{"compound": "TbNiH3", "space_group": "Cmcm", "method": "PBE", "D_calc [g/cc]": 7.73, "formation energy ΔEcp relative to the most competing phases [meV/atom]": -11, "density of states at the Fermi energy [per eV per atom]": 0.42}
{"compound": "monoclinic Bi₂Hf₅S₁₃", "space_group": "C2/m", "method": "r²SCAN+rVV10", "D_calc [g/cc]": 5.68, "cohesion energy [eV per atom]": 5.33}
{"compound": "cubic Na₂AuH₆", "space_group": "Fm-3m", "method": "r2SCAN", "D_calc [g/cc]": 4.37, "formation energy ΔEcp relative to the most competing phases [meV/atom]": 138, "cohesion energy [eV per atom]": 2.21, "density of states at the Fermi energy [per eV per atom]": 0.13}
{"compound": "monoclinic As₂TeSe₂", "space_group": "Cm", "method": "r²SCAN+D4", "D_calc [g/cc]": 4.49}
{"compound": "orthorhombic SrPdS₂", "space_group": "Cmcm", "method": "r²SCAN+rVV10", "D_calc [g/cc]": 4.66, "cohesion energy [eV per atom]": 4.51}
{"compound": "tetragonal Cs₂RbK₃Sb₂", "space_group": "P-4m2", "method": "r2SCAN", "D_calc [g/cc]": 3.58, "formation energy ΔEcp relative to the most competing phases [meV/atom]": 1, "cohesion energy [eV per atom]": 1.78}
{"compound": "monoclinic RbNbMo₂Te₃", "space_group": "P2₁/m", "method": "PBE", "D_calc [g/cc]": 5.93, "formation energy ΔEcp relative to the most competing phases [meV/atom]": -9, "cohesion energy [eV per atom]": 4.46, "density of states at the Fermi energy [per eV per atom]": 0.42}
{"compound": "orthorhombic MnNBr", "space_group": "Pmmn", "method": "r²SCAN+rVV10", "D_calc [g/cc]": 4.96, "formation energy ΔEcp relative to the most competing phases [meV/atom]": 265, "cohesion energy [eV per atom]": 3.82, "density of states at the Fermi energy [per eV per atom]": 0.08}
{"compound": "Ta3Co2SiC", "space_group": "Fd-3m", "method": "r2SCAN", "D_calc [g/cc]": 13.00, "formation energy ΔEcp relative to the most competing phases [meV/atom]": 15, "cohesion energy [eV per atom]": 7.09, "density of states at the Fermi energy [per eV per atom]": 0.49}
{"compound": "MnRh2", "space_group": "Pnma", "method": "r2SCAN", "D_calc [g/cc]": 10.53, "cohesion energy [eV per atom]": 4.98, "density of states at the Fermi energy [per eV per atom]": 0.982}
{"compound": "monoclinic Bi₃O₄Cl", "space_group": "C2/c", "method": "r²SCAN+rVV10", "D_calc [g/cc]": 8.14, "formation energy ΔEcp relative to the most competing phases [meV/atom]": 11, "cohesion energy [eV per atom]": 3.95}
{"compound": "orthorhombic CuHgSeCl", "space_group": "Pbam", "lab value": "CuHgSeCl (orthorhombic): density = 6.71 g/cm³", "method": "PBE", "D_calc [g/cc]": 6.16, "formation energy ΔEcp relative to the most competing phases [meV/atom]": 10, "cohesion energy [eV per atom]": 2.30}
{"compound": "Li5Mn4Ni3Sn4", "space_group": "P-43m", "method": "r2SCAN", "D_calc [g/cc]": 6.36, "formation energy ΔEcp relative to the most competing phases [meV/atom]": 43, "cohesion energy [eV per atom]": 3.26, "density of states at the Fermi energy [per eV per atom]": 0.17}
{"compound": "Ca5Ni2N6", "space_group": "I4/mmm", "method": "r2SCAN", "D_calc [g/cc]": 3.44, "formation energy ΔEcp relative to the most competing phases [meV/atom]": 57, "cohesion energy [eV per atom]": 4.47, "density of states at the Fermi energy [per eV per atom]": 0.18}
{"compound": "hexagonal MnIrGe", "space_group": "P-62m", "method": "r2SCAN", "D_calc [g/cc]": 11.79, "formation energy ΔEcp relative to the most competing phases [meV/atom]": 7, "cohesion energy [eV per atom]": 5.16, "density of states at the Fermi energy [per eV per atom]": 0.26}
{"compound": "hexagonal Mn₄Ni₃Be₃Si₂", "space_group": "P-6m2", "method": "r2SCAN", "D_calc [g/cc]": 5.85, "cohesion energy [eV per atom]": 4.26, "density of states at the Fermi energy [per eV per atom]": 0.33}
{"compound": "hexagonal Y₅Pb₃", "space_group": "P6₃/mcm", "method": "r2SCAN", "D_calc [g/cc]": 7.52, "formation energy ΔEcp relative to the most competing phases [meV/atom]": -73, "cohesion energy [eV per atom]": 4.38, "density of states at the Fermi energy [per eV per atom]": 0.50}
{"compound": "rhombohedral TiSnS₃", "space_group": "R-3", "method": "r²SCAN+rVV10", "D_calc [g/cc]": 3.99, "cohesion energy [eV per atom]": 4.55}
{"compound": "tetragonal CsCu₂F₇", "space_group": "P4/mmm", "method": "r2SCAN", "D_calc [g/cc]": 4.47, "formation energy ΔEcp relative to the most competing phases [meV/atom]": 9, "cohesion energy [eV per atom]": 3.43}
{"compound": "tetragonal Li₂CaSnS₄", "space_group": "I-42m", "method": "r2SCAN", "D_calc [g/cc]": 2.89}
{"compound": "monoclinic CaB₂C₄", "space_group": "C2", "method": "r2SCAN", "D_calc [g/cc]": 2.30, "cohesion energy [eV per atom]": 6.74}
{"compound": "monoclinic LiBO₂", "space_group": "P2₁/c", "system": "spin polarization neglected", "lab value": "LiBO2 (P21/c): density = 2.223 g/cm³ (298 K)", "method": "r2SCAN", "D_calc [g/cc]": 2.24, "cohesion energy [eV per atom]": 5.91}
{"compound": "MgTi2TaN5", "space_group": "Cm", "method": "r²SCAN+rVV10", "D_calc [g/cc]": 6.15, "formation energy ΔEcp relative to the most competing phases [meV/atom]": 77, "cohesion energy [eV per atom]": 6.37}
{"compound": "tetragonal Ni₂MnF₆", "space_group": "P4₂/mnm", "method": "r²SCAN+U", "D_calc [g/cc]": 4.47, "formation energy ΔEcp relative to the most competing phases [meV/atom]": 4}
{"compound": "triclinic AgHg₄O₄F", "space_group": "P-1", "method": "r²SCAN+rVV10", "D_calc [g/cc]": 10.59, "formation energy ΔEcp relative to the most competing phases [meV/atom]": 3, "cohesion energy [eV per atom]": 2.44}
{"compound": "(ClO2F)2(Cl2)(ClF3)2", "space_group": "P-1", "method": "r²SCAN+rVV10", "D_calc [g/cc]": 2.29, "formation energy ΔEcp relative to the most competing phases [meV/atom]": 15, "cohesion energy [eV per atom]": 1.94}
{"compound": "In9Pb2Bi9", "space_group": "R3m", "method": "r2SCAN", "D_calc [g/cc]": 7.10, "formation energy ΔEcp relative to the most competing phases [meV/atom]": 24, "cohesion energy [eV per atom]": 2.44, "density of states at the Fermi energy [per eV per atom]": 0.09}
{"compound": "tetragonal UFe₂Si₂", "space_group": "I4/mmm", "method": "r2SCAN", "D_calc [g/cc]": 8.63, "formation energy ΔEcp relative to the most competing phases [meV/atom]": -50, "cohesion energy [eV per atom]": 5.25, "density of states at the Fermi energy [per eV per atom]": 0.48}
{"compound": "hexagonal LiLa₃Sb₂Te₃", "space_group": "P6₃/mcm", "method": "PBE", "D_calc [g/cc]": 6.69, "formation energy ΔEcp relative to the most competing phases [meV/atom]": 14, "cohesion energy [eV per atom]": 4.31, "density of states at the Fermi energy [per eV per atom]": 0.17}
{"compound": "cubic MnF₃", "space_group": "Fd-3m", "lab value": "MnF3 (C2/c): cohesive energy = 4.12 eV per atom (heats of formation); MnF3 (triclinic, distorted rhombohedral, P-1): density = 3.66 g/cm³ (powder, X-ray diffraction)", "method": "PBE", "D_calc [g/cc]": 2.63, "formation energy ΔEcp relative to the most competing phases [meV/atom]": 23, "cohesion energy [eV per atom]": 4.27, "density of states at the Fermi energy [per eV per atom]": 0.24}
{"compound": "monoclinic TlScZrS₄", "space_group": "C2/c", "method": "r²SCAN+rVV10", "D_calc [g/cc]": 4.68, "cohesion energy [eV per atom]": 5.21}
{"compound": "monoclinic KCr₃O₈", "space_group": "C2/m", "method": "r²SCAN+U", "D_calc [g/cc]": 3.02, "formation energy ΔEcp relative to the most competing phases [meV/atom]": -27}